Compound & Space group & System & Method & Remark & Result \\
\hline
amorphous MgSiO$_3$ network & - & reaction Mg-O + H2 → Mg-H + H-O of one molecule with one Mg-O bond, for one 1.99 Å Mg–O linkage taken as typical, its attacked Mg having 5 bonds to O and its outgoing O having 1 to Si and 2 to Mg, at 121° and 145° to the linkage & PBE0-D3(BJ) on r2SCAN+rVV10 geometries & not checked against measurements; a learned potential made the glass; the search is unsure in glasses with a metal & E(pre-reaction complex) − E(empty glass) − E(free molecule) 0.15 eV \\
adsorbate-free Pt (111) facet & - & Ni atom (in C3NiO3; bonded to 3 C, and to 3 Pt of the surface) of the adsorbed product of the step Ni(CO)4 → Ni(CO)3* + CO*, adsorbate coverage of 0.94 per nm² & RPBE ΔSCF on r2SCAN+rVV10 geometries & its lab check passed, but had no case like this; the program warned about the relaxation's electronic state; its calibration, in a metal, may not carry over; the product may have lower forms; less sure for a transition metal in a compound & BE(Ni 2p3/2) relative to the Fermi edge with single-line experimental calibration 853.27 eV \\
SiHCl$_3$ adsorbate on Ni/Si-terminated NiSi(111) with a preadsorbed iPr-amd density of 1.3 nm⁻² & - & 1.54 nm² cell, iPr-amd: N,N'-diisopropylacetamidinate & r2SCAN+rVV10//rev-vdW-DF2 & the same calculation in rev-vdW-DF2 missed its lab check on clean surfaces; the clean surface's cell may differ in width & weakening of adsorption relative to the clean surface (positive if weaker) -0.08 eV \\
A-La$_2$O$_3$ & - & Ti-on-La substitution, total spin moment of 0 μB in the -1 charge state and 1 μB in the -2 charge state & DD-r2SCAN + one-dimensional multiphonon theory with HSE06 coupling & the spin is unsure; a lower electronic state was found; such values missed their lab check badly, and real capture can be far faster & direct multiphonon electron capture cross-section at 300 K, charge state -1 6.6e-17 cm² \\
monoclinic HfO2 & P21/c & Sc on Hf's site next to interstitial H, charge -1, spin 1/2, about C1 symmetry, nucleus: Hf with 7 O at 2.04 to 2.26 Å, 5.79 Å from the atom with the most spin & PBEsol on HSE06 geometries & this charge is never the stable one & Voronoi spin population of the atom 0.015 electrons \\
amorphous 5:1:3 indium-gallium-zinc oxide & - & In atom (bonded to 5 O; to 6 O without the defect; 2.46 Å from the defect) at an O vacancy (charge +2; the missing O was bonded to 2 In and 2 Zn; nearest metals In at 2.3 Å, In at 2.5 Å, Zn at 2.5 Å, Zn at 2.7 Å and Zn at 2.8 Å) & LAK on r2SCAN geometries & such values missed their lab check, which had only other elements; a learned potential made the glass; includes a lasting rearrangement of the glass & ¹¹⁵In nuclear quadrupole coupling constant (C_Q) -259 MHz \\
bare Mo(110) & - & band of the Ti-Cl stretch of Cl bonded to Mo and Ti (one mode per cell) at the reacting site after the step TiCl2* → TiCl* + Cl* (earlier: TiCl4 dissociates at its bond to Cl, then the fragment gives Cl to the face), 1.1 nm² cell & r2SCAN+rVV10 & the product may have lower forms & mean bond distance of the stretching bonds 2.328 Å; axial component of the bond's Cartesian interatomic force constant 7.3 eV/Å² \\
reaction Ru(cymene)(tmm)* → Ru(CH2C(CH)CH2)(cymene)* + H* on Ru(0001) precovered with 7.5 O per nm² & - & 1.59 nm² cell, cymene: p-cymene, tmm: trimethylenemethane & harmonic transition-state theory on rev-vdW-DF2 & this method missed its lab check on clean surfaces' barriers; may be too fast, as any rise to the separated fragments isn't counted & log10 k$_f$(200 °C) in s⁻¹ 8.7; log10 k$_f$(300 °C) in s⁻¹ 9.4; log10 k$_f$(400 °C) in s⁻¹ 10.0 \\
3R-MoS2 & R3m & interstitial Mn & hybrid DFT (HSE06) & a lower state may be missing; this method missed its lab check & q$_{max}$ (stable charge states) 2 e; minimum stable charge state 0.00 e \\
gas-phase ligand exchange Hf(N(CH$_3$)$_2$)4 + SiCl$_4$ → Hf(N(CH$_3$)$_2$)3Cl + SiCl$_3$N(CH$_3$)$_2$ & - & - & transition-state theory with Eckart tunneling on ωB97M-V//ωB97X-D3(BJ) & not checked against measurements; a far lower saddle may exist; overstated, as the saddle lies below the reactants & common logarithm of the high-pressure limiting rate coefficient in cm³ molecule⁻¹ s⁻¹ at 100 °C -10.6; common logarithm of the high-pressure limiting rate coefficient in cm³ molecule⁻¹ s⁻¹ at 200 °C -11.9; common logarithm of the high-pressure limiting rate coefficient in cm³ molecule⁻¹ s⁻¹ at 300 °C -12.8; common logarithm of the high-pressure limiting rate coefficient in cm³ molecule⁻¹ s⁻¹ at 400 °C -13.3 \\
SiH$_3$N(CH$_3$)$_2$* splitting into N(CH$_3$)$_2$* and SiH$_3$* on the (111) facet of C54-TiSi$_2$, Si-terminated, with 1.7 C$_6$H$_6$ per nm² preadsorbed & - & slab cell with a surface area of 1.82 nm² & harmonic transition-state theory on optB88-vdW//rev-vdW-DF2 & the same calculation in rev-vdW-DF2 missed its lab check on clean surfaces' barriers; the barrier may be too high, as the path starts above the reactants' lowest state; may be too fast, as any rise to the separated fragments isn't counted & log10 k$_f$(200 °C) in s⁻¹ 9.3; log10 k$_f$(300 °C) in s⁻¹ 9.9; log10 k$_f$(400 °C) in s⁻¹ 10.3 \\
Ta$_2$N & P-31m & Br bound to the N vacancy, energetically preferred site on the nitrogen sublattice, bromine adjacent to 6 Ta and 3 N & PBEsol on rescaled r2SCAN geometries & not checked against measurements; the lowest interstitial has a host atom off its site, which may take a high barrier to reach; in the undisturbed crystal it would dissolve less, bind to vacancies more strongly and perhaps move faster; the small cell strains the interstitial, raising its energy & ZPE-uncorrected E$_{bind}$(Br_i–vacancy) with attraction taken as positive 2.39 eV; Br–vacancy binding energy (relative to interstitial Br, positive for attraction, with r2SCAN ZPE correction) 2.38 eV \\
Ge(111) surface with every top-layer atom capped by a single H & - & recoil ejection of Ge from the surface, outward kick perpendicular to the surface on the Ge atom (4 Ge-Ge surface bonds, 2.34 Å below the top atom), 1.25 nm² supercell at 0 K, one trajectory after 11.12 eV recoil & r2SCAN molecular dynamics & - & maximum restoring force on the Ge atom 3.01 eV/Å; height gained by the germanium atom at the force maximum 3.01 Å; polar ejection angle θ as the Ge clears the surface 8 deg; lateral kinetic energy of the Ge atom as it clears the surface 0.01 eV; slab kinetic energy as the Ge atom clears the surface 0.60 eV; maximum slab-atom displacement d$_{max}$ as the Ge clears the surface 1.47 Å \\
an O vacancy with added NH near the interface of amorphous Al2O3 on ZnO(11-20) & - & 0.5 Å into the amorphous Al2O3 from interface 1 & hybrid DFT (HSE06) & one site in one model; a lower structure may be missing; its depth differs with its charge; not checked against measurements & passivation energy with atoms taken from or released to N$_2$ and H$_2$ molecules, E$_F$ at mid-gap of ZnO (negative exothermic) 1.87 eV; passivation reaction energy (negative if exothermic) from NH3, releasing H2 (Fermi level at mid-gap of ZnO) 2.98 eV \\
Zr(CH3O)(MeCp) adsorbed on Si-terminated ZrSi2(021) (axes c < a < b) & - & - & optB88-vdW//rev-vdW-DF2 & the same calculation in rev-vdW-DF2 missed its lab check & formation energy w.r.t. Zr(s) + CH$_4$(g) + H$_2$O(g) + H$_2$(g) 2.80 eV \\
O$_3$ on Cp-precovered Ir(111) (1.9 Cp/nm²) & - & slab cell with a surface area of 1.61 nm² & rev-vdW-DF2 & includes a transfer of charge that depends on the cell, and is probably overstated; an adsorbed state may be short-lived; only a state on top of the layer, and a chemisorbed one may have been missed; it may split as it lands; the layer has a lower arrangement that the search missed & maximum O-O bond length within the adsorbate 1.34 Å \\
GaN (wurtzite), Li content 4.17% and Ti content 8.33% of cation sites & - & no applied stress, one quasirandom Ga$_{42}$Ti$_4$Li$_2$N$_{48}$ supercell, lowest-energy route found for polarity inversion of 48 f.u., path unconstrained & r2SCAN+rVV10 & not checked against measurements & ferroelectric switching barrier 93.2 meV per formula unit \\
h-BN & P63/mmc & C on B's site, net spin 0 μB at charge +1 and 1 μB at charge 0 & HISS & such values missed their lab check & lattice relaxation energy in charge state +1, starting from the relaxed structure of charge state 0 0.75 eV; dimensionless Huang–Rhys coupling constant S for the defect relaxing in charge state +1 from its charge 0 geometry 6.7; energy of the effective phonon mode at charge +1, 1D configuration coordinate for the +1/0 transition 103 meV; lattice relaxation energy in charge state 0, starting from the relaxed structure of charge state +1 0.51 eV; dimensionless Huang–Rhys coupling constant S for the defect relaxing in charge state 0 from its charge +1 geometry 5.2; energy of the effective phonon mode at charge 0, 1D configuration coordinate for the +1/0 transition 86 meV \\
hydroxylated α-Al$_2$O$_3$(1-102) surface with 4.1 terminal and 4.1 bridging OH groups per nm² & - & S atom (in SH; bonded to H, and to Al of the surface; accepting an H bond from O) of reacted H2S (split into SH (on Al) and H (on O)), adsorbate coverage of 0.82 per nm² & HSE06 ΔSCF on r2SCAN+rVV10 geometries & not checked against measurements; other products may be lower & S 2p3/2 CLS relative to S coordinated to 2 H in an isolated H$_2$S molecule -3.52 eV \\
Si & - & substitutional Au atom adjacent to a substitutional Te atom, global-minimum configuration found for each charge state & hybrid DFT (HSE06) & - & formation energy change ΔE$_{form}$ at the VBM for defect charge -1 and a -1.5% hydrostatic change in cell volume 147 meV; formation energy change ΔE$_{form}$ at the VBM for defect charge -1 and a +1.5% hydrostatic change in cell volume -144 meV; change in defect formation energy at -1% strain under uniaxial stress along [110] for charge state -1, most favorable orientation, Fermi level at the VBM -25 meV; change in defect formation energy at +1% strain under uniaxial stress along [110] for charge state -1, most favorable orientation, Fermi level at the VBM -105 meV \\
bixbyite In2O3 & Ia-3 & Mo on In's site next to interstitial O, in its lowest form at each charge & DFT (r2SCAN) & not checked against measurements & trap level E$_t$ − E$_v$ (+3/+1) 0.32 eV; pressure coefficient of the (+3/+1) transition level relative to the valence band maximum -16 meV/GPa; linear pressure coefficient of E$_{CBM}$ − ε(+3/+1) 50 meV/GPa \\
alpha-quartz SiO$_2$ & - & As-on-Si substitution adjacent to a Ga-on-Si substitution, charge -1, spin 1/2, about C1 symmetry, nucleus: Ga with 4 O at 1.80 to 1.82 Å, part of the defect, 3.25 Å from the atom with the most spin & hybrid DFT (HSE06) & this charge is never the stable one & ⁶⁹Ga quadrupolar coupling constant C$_Q$ 6.96 MHz; asymmetry parameter η 0.40; Voronoi spin population of the atom 0.006 electrons; s contribution to the site's PAW-sphere spin magnetisation 0.003 electrons; l = 1 component of the spin population in the atom's PAW sphere 0.005 electrons; atomic d spin population ρ$_d$ (PAW sphere) 0.001 electrons \\
a-Ga-Zn-O (cation ratio Ga:Zn = 1:1) & - & O atom (neighbours Ga at 1.81 Å (which has 4 O), Zn at 1.89 Å (4 O), Ga at 1.90 Å (3 O); 2.96 Å from the defect) at an O vacancy (charge 0; the missing O was bonded to 1 Ga and 2 Zn; nearest metals Ga at 1.5 Å, Zn at 1.8 Å, Zn at 2.1 Å, Ga at 2.8 Å and Ga at 3.3 Å), convolved with a 1 eV broadening function, energies calibrated on the observed peak of ZnO & r2SCAN with a full core hole & not checked against measurements; a learned potential made the glass & O K-edge absorption intensity at the top of peak 1 of 3 (as a cross section) 1.12 Mb; σ$_{peak}$ (O K-edge, 2nd of 3 peaks) 0.62 Mb; oxygen K-edge X-ray absorption cross section at peak 3 of 3 0.48 Mb \\
InP & - & vacancy-mediated Y diffusion on the In sublattice, path: the lowest for long-range travel, charge -3 & DFT (PBEsol) & a rival form or path lies close; the same calculation in r2SCAN missed its lab check & migration volume ΔV$_m$ = ∂E$_m$/∂P -0.1 Å^3; strain derivative of the migration barrier for biaxial strain in the (001) plane (tensile positive), minimum over orientations -42 meV/%; dE_m/dε for in-plane biaxial strain, (001) plane (ε > 0 in tension, max. over orientations) 71 meV/%; (∂E$_m$/∂ε)_min over orientations, uniaxial stress along [110], tension positive -28 meV/%; maximum strain derivative of the migration barrier over orientations, uniaxial stress along [110] (tensile strain positive) 71 meV/% \\
Al2SbAs & P-4m2 & interstitial Ag, an ordered alloy, with the pure elements as reservoirs & rev-vdW-DF2 with HSE06 band edges & a lower state may be missing; not checked against measurements & formation energy for E$_F$ in the middle of the band gap 1.21 eV; preferred defect charge q with the electron chemical potential at mid-gap 1 e \\
V_O with added N near the a-SiO$_2$/a-InGaZnO$_4$ interface & - & z = 5.6 Å into amorphous SiO$_2$, with z = 0 at interface 1 & HISS & one site in one model; the passivant doesn't stay bonded at the defect; includes a wider rearrangement of the stack; an unsure charge correction; its depth differs with its charge; the same calculation in HSE06 missed its lab check & thermodynamic transition level ε(+5/+3) relative to the valence band maximum of amorphous InGaZnO$_4$ 0.64 eV \\
diffusion of the interstitial C along the coincidence interface of Si-terminated CoSi2(111) with N-terminated WC-type TaN(0001) & - & coincidence-site match of 7:12 surface cells, θ = 10.9°, TaN strain -2.2%, -2.2% & RPBE & the same calculation in r2SCAN missed its lab check; an idealized interface; the defect's lowest form includes an antisite, and might come apart; some host atoms leave their sites in the lowest form; a lower structure may exist; the clean interface may be only metastable & lowest-direction migration energy relative to bulk 1.74 eV; migration barrier in the easiest direction minus the bulk's, plus the segregation energy -0.72 eV \\
Mo$_2$C & Pbcn & vacancy-assisted Ag migration, on the Mo site, paired with a V_Mo, axes a < c < b & RPBE on r2SCAN geometries & the same calculation in r2SCAN missed its lab check & extrinsic diffusion activation energy (fixed vacancy concentration) 2.50 eV \\
AlCl2 adsorbed on Al/Co-terminated CoAl(110) precovered with 5.5 P per nm² & - & 0.91 nm² cell & rev-vdW-DF2 & the program warned about an electronic state & adsorbate net charge from Bader charge analysis 0.48 e; ΔWF on adsorption 0.36 eV; highest unscaled harmonic adsorbate frequency ω$_{max}$ 499 cm-1 \\
TiO$_2$(001) (anatase, hydroxylated, terminal OH at 4.7 nm⁻²) & - & surface Ti atom (bonded to 4 O, and to O of the adsorbate; 1.5 Å below the adsorbate-free surface's top heavy atom) beside the adsorbed product of the step OH* + MeOH → OMe* + H2O, adsorbate coverage of 0.78 per nm² & r2SCAN ΔSCF on r2SCAN+rVV10 geometries & the real surface's full reconstruction is left out; the product may have lower forms; less sure for a transition metal in a compound & titanium 2p3/2 core-electron binding energy shift (ΔCEBE) from the same level in the substrate -0.31 eV; Ti 2p3/2 CLS in the initial-state approximation, relative to the substrate peak -0.59 eV; final-state term of ΔE$_B$(Ti 2p3/2) relative to the substrate peak 0.28 eV \\
InN & - & C-on-N substitution, charge state q = 0, spin S = 1/2, defect density 1×10²⁰ cm⁻³ & r2SCAN + T-matrix and Boltzmann transport & this method missed its lab check; leaves out scattering by the defect's spin or reorientation; rough, as its electronic state depends on the k-points; sensitive to a small gap between the defect's levels & ⟨τ$_{ph}$-def⁻¹⟩ at 0.5 THz (mass difference only) 6e-06 ns⁻¹; ⟨τ$_{ph}$-def⁻¹⟩ at 1 THz (mass difference only) 9.3e-05 ns⁻¹; ⟨τ$_{ph}$-def⁻¹⟩ at 1.5 THz (mass difference only) 0.00046 ns⁻¹; ⟨τ$_{ph}$-def⁻¹⟩ at 2 THz (mass difference only) 0.0015 ns⁻¹; ⟨τ$_{ph}$-def⁻¹⟩ at 3 THz (mass difference only) 0.0098 ns⁻¹; ⟨τ$_{ph}$-def⁻¹⟩ at 4 THz (mass difference only) 0.0069 ns⁻¹ \\
a-Ga-Zn-O (cation ratio Ga:Zn = 5:1) & - & Ga atom (with a share of the trapped electrons; neighbours O at 1.92, 1.92, 2.11 and 2.27 Å; nearest metal Ga at 2.43 Å; 1.69 Å from the defect) at an O vacancy holding one H (charge -1; as H on metal; the missing O was bonded to 3 Ga and 1 Zn; nearest metals Ga at 1.6 Å, Ga at 1.7 Å, Ga at 2.3 Å, Zn at 2.6 Å and Ga at 3.4 Å) & DFT (r2SCAN) & not checked against measurements; a learned potential made the glass; metals trap two of the electrons; without the cell's charged background, about 0.2 eV higher per unit of positive charge; with the core hole its sign may differ & Ga 1s binding energy shift without final-state effects, relative to the Ga average in the defect-free film -0.23 eV; initial-state chemical shift of the Ga 1s XPS binding energy from the same atom's defect-free value -0.32 eV \\